First-principles data

| Compound | Symmetry | Theory | Magnetisation [T] |
|---|---|---|---|
| Cu3Mo2O10 | P2_1/c, #14 | r2SCAN | 0.056 |